DFT results

Within PBEsol, orthorhombic LiPTeO₆ (Imma, #74) is found to have a shear modulus (Hill average) of 110.4 GPa, a Young's modulus (Hill average) of 265.3 GPa, a Poisson's ratio (Hill average) of 0.202, a longitudinal speed of sound in a polycrystal of 8.426 km/s and a transverse speed of sound in a polycrystal of 5.149 km/s. rhombohedral In₂SeS (R3m, #160) was studied in SevenNet-0+D3(BJ) (machine-learned potential), where its shear modulus (Hill average) equals 14.64 GPa, its Young's modulus (Hill average) equals 38.89 GPa, its elastic constant C11 equals 75.24 GPa, its elastic constant C12 equals 34.95 GPa, its elastic constant C13 equals 17.73 GPa and its elastic constant C33 equals 56.56 GPa. Within LDA, trigonal MgZnAsI (P3m1, #156) is found to have a shear modulus (Hill average) of 5.58 GPa, a Young's modulus (Hill average) of 15.80 GPa, an elastic constant C11 of 61.93 GPa, an elastic constant C12 of 48.50 GPa and an elastic constant C13 of 14.95 GPa. Within MEAM (force field), trigonal CoCu (P3̄m1, #164) is found to have a shear modulus (Hill average) of 65.40 GPa, a Young's modulus (Hill average) of 174.8 GPa, a highest zone-centre vibration of the computed cell of 261.0 cm⁻¹ and an energy relative to the P63/mmc order of -56.11 meV/atom.